Simulation summary

AM05+U run on MgTlInZnF6 (F-43m) finished: energy relative to the composition-weighted average of MgTl2ZnF6 and MgIn2ZnF6 in their Fm-3m forms = -0.096 meV/atom